Formula; Space group; System; Functional; Result
VSn₂Se₆ (vanadium tin selenide); C2/m; two-dimensional structure, 2-layer-thick film; r2SCAN+D3(BJ); "average nearest-neighbor distance 2.594 angstrom; out-of-plane distance between the outermost atoms 9.478 angstrom; average spacing between neighboring layers 6.082 angstrom"
antifluorite Mg₂Si (311); -; 5.7 Å thick; DFT (r2SCAN); "average nearest-neighbor distance 2.526 angstrom; z_max − z_min of the slab's atomic positions 4.771 angstrom; smallest interatomic separation 2.464 angstrom"
Sc₅Ir₄Ga intermetallic; P4/mmm; (110)-oriented surface, 4.5 Å thick; DFT (r2SCAN); "average nearest-neighbor distance 2.656 angstrom; z_max − z_min of the slab's atomic positions 2.396 angstrom; smallest interatomic separation 2.610 angstrom"
CsCl-type AgLa (110); -; 10.6 Å thick; DFT (r2SCAN); "average nearest-neighbor distance 3.141 angstrom; z_max − z_min of the slab's atomic positions 8.248 angstrom; smallest interatomic separation 3.130 angstrom"
CdSn4Se5; I4/m; (110) surface, 13.2 Å film; hybrid DFT (HSE06); "average nearest-neighbor distance 2.723 angstrom; z_max − z_min of the slab's atomic positions 11.45 angstrom; smallest interatomic separation 2.637 angstrom"
CdGaNO; Pca21; (110) surface, 8.9 Å film; hybrid DFT (HSE06); "average nearest-neighbor distance 1.939 angstrom; z_max − z_min of the slab's atomic positions 8.002 angstrom; smallest interatomic separation 1.815 angstrom"
RuRh₂ intermetallic; I4/mmm; (001)-oriented surface, 5.7 Å thick; DFT (r2SCAN); "average nearest-neighbor distance 2.605 angstrom; z_max − z_min of the slab's atomic positions 3.574 angstrom; smallest interatomic separation 2.605 angstrom"
Sc₅Co₄Cu intermetallic; P4/mmm; (110)-oriented surface, 6.5 Å thick; DFT (r2SCAN); "average nearest-neighbor distance 2.610 angstrom; z_max − z_min of the slab's atomic positions 4.465 angstrom; smallest interatomic separation 2.479 angstrom"
ScRu₂Ga₂ intermetallic; P4/mbm; (100)-oriented surface, 7.0 Å thick; DFT (r2SCAN); "average nearest-neighbor distance 2.524 angstrom; z_max − z_min of the slab's atomic positions 5.719 angstrom; smallest interatomic separation 2.484 angstrom"
MgHg₂Te₃ (magnesium mercury telluride); Cmc2₁; (100)-oriented surface, 6.9 Å thick; hybrid DFT (HSE06); "average nearest-neighbor distance 2.768 angstrom; z_max − z_min of the slab's atomic positions 4.873 angstrom; smallest interatomic separation 2.740 angstrom"
TiAlN (titanium aluminum nitride); I4̄m2; (100)-oriented surface, 6.2 Å thick; DFT (r2SCAN); "average nearest-neighbor distance 2.005 angstrom; z_max − z_min of the slab's atomic positions 5.174 angstrom; smallest interatomic separation 1.967 angstrom"
Ca₂Au₂Al intermetallic; C2/c; (100)-oriented surface, 14.8 Å thick; DFT (r2SCAN); "average nearest-neighbor distance 2.769 angstrom; z_max − z_min of the slab's atomic positions 13.07 angstrom; smallest interatomic separation 2.575 angstrom"
Ru₅Ir₆Co intermetallic; Immm; (001)-oriented surface, 17.0 Å thick; DFT (r2SCAN); "average nearest-neighbor distance 2.621 angstrom; z_max − z_min of the slab's atomic positions 15.14 angstrom; smallest interatomic separation 2.559 angstrom"
Ni₃InAl₂ intermetallic; P4/mmm; (110)-oriented surface, 8.3 Å thick; DFT (r2SCAN); "average nearest-neighbor distance 2.447 angstrom; z_max − z_min of the slab's atomic positions 6.811 angstrom; smallest interatomic separation 2.352 angstrom"
Ba₃LaO₄ (barium lanthanum oxide); I4/mmm; (100)-oriented surface, 8.0 Å thick; DFT (r2SCAN); "average nearest-neighbor distance 2.535 angstrom; z_max − z_min of the slab's atomic positions 5.752 angstrom; smallest interatomic separation 2.359 angstrom"
Nb₂ZrCN₂ (101̄0); P3̄m1; 10.9 Å thick; DFT (r2SCAN); "average nearest-neighbor distance 2.119 angstrom; z_max − z_min of the slab's atomic positions 9.635 angstrom; smallest interatomic separation 2.005 angstrom"
ZrNiSi (zirconium nickel silicide); Imm2; (100)-oriented surface, 3.9 Å thick; DFT (r2SCAN); "average nearest-neighbor distance 2.453 angstrom; z_max − z_min of the slab's atomic positions 2.229 angstrom; smallest interatomic separation 2.393 angstrom"
Ta₃Cu₂Al₃ intermetallic; P3m1; (112̄0)-oriented surface, 4.4 Å thick; DFT (r2SCAN); "average nearest-neighbor distance 2.533 angstrom; z_max − z_min of the slab's atomic positions 2.461 angstrom; smallest interatomic separation 2.464 angstrom"
InAsO₄ (110); I4₁/amd; 9.7 Å thick; hybrid DFT (HSE06); "average nearest-neighbor distance 1.779 angstrom; z_max − z_min of the slab's atomic positions 9.228 angstrom; smallest interatomic separation 1.688 angstrom"
rhombohedral USrO₄ (112̄0); -; 3.9 Å thick; hybrid DFT (HSE06); "average nearest-neighbor distance 2.075 angstrom; z_max − z_min of the slab's atomic positions 2.415 angstrom; smallest interatomic separation 1.917 angstrom"
ScCu₄P₂ (scandium copper phosphide); -; (112̄0) surface slab, thickness: approx. 8 Å, indexing: ordered cell, substitution: Ag for outermost Cu; DFT-PBEsol; "average nearest-neighbor distance 2.374 angstrom; out-of-plane distance between the outermost atoms 7.096 angstrom; shortest interatomic distance between a substituted site and the remainder of the film 2.375 angstrom"
GdTlSe₂ (gadolinium thallium selenide); R3̄m; (112̄0)-oriented surface, 8.3 Å thick; DFT-PBEsol; "average nearest-neighbor distance 2.843 angstrom; z_max − z_min of the slab's atomic positions 6.279 angstrom; smallest interatomic separation 2.720 angstrom"
B2 RhGa; Pm-3m; (110) surface, 4.2 Å film; DFT (r2SCAN); "average nearest-neighbor distance 2.590 angstrom; z_max − z_min of the slab's atomic positions 2.247 angstrom; smallest interatomic separation 2.590 angstrom"
Zr2MoRh; Fm-3m; (110) surface, 4.6 Å film; DFT (r2SCAN); "average nearest-neighbor distance 2.676 angstrom; z_max − z_min of the slab's atomic positions 2.234 angstrom; smallest interatomic separation 2.667 angstrom"
RhLaPF (100); P4/nmm; 9.7 Å thick; DFT (r2SCAN); "average nearest-neighbor distance 2.396 angstrom; z_max − z_min of the slab's atomic positions 9.505 angstrom; smallest interatomic separation 2.224 angstrom"
Mg₄SeTe₃ (112̄0); R3m; 6.7 Å thick; hybrid DFT (HSE06); "average nearest-neighbor distance 2.656 angstrom; z_max − z_min of the slab's atomic positions 4.932 angstrom; smallest interatomic separation 2.489 angstrom"
TaNb₂Al₉ intermetallic; C2/m; (100)-oriented surface, 8.5 Å thick; DFT (r2SCAN); "average nearest-neighbor distance 2.686 angstrom; z_max − z_min of the slab's atomic positions 7.402 angstrom; smallest interatomic separation 2.624 angstrom"
Pd₅In₂Ge (palladium indium germanide); Pbam; (100)-oriented surface, 14.0 Å thick; DFT (r2SCAN); "average nearest-neighbor distance 2.579 angstrom; z_max − z_min of the slab's atomic positions 12.74 angstrom; smallest interatomic separation 2.416 angstrom"
HfRuGa intermetallic; P6̄2m; (101̄0)-oriented surface, 12.1 Å thick; DFT (r2SCAN); "average nearest-neighbor distance 2.606 angstrom; z_max − z_min of the slab's atomic positions 10.94 angstrom; smallest interatomic separation 2.457 angstrom"
Sc₃Rh₄Cu intermetallic; R3̄m; (101̄0)-oriented surface, 3.8 Å thick; DFT (r2SCAN); "average nearest-neighbor distance 2.502 angstrom; z_max − z_min of the slab's atomic positions 3.114 angstrom; smallest interatomic separation 2.331 angstrom"
TiMoN; I41md; (110) surface, 4.4 Å film; DFT (r2SCAN); "average nearest-neighbor distance 1.960 angstrom; z_max − z_min of the slab's atomic positions 2.972 angstrom; smallest interatomic separation 1.879 angstrom"
Zr₂HfSe₃Te₃; Cm; two-dimensional structure, 2-layer-thick film; r2SCAN+D3(BJ); "average nearest-neighbor distance 2.744 angstrom; out-of-plane distance between the outermost atoms 10.30 angstrom; average spacing between neighboring layers 6.609 angstrom"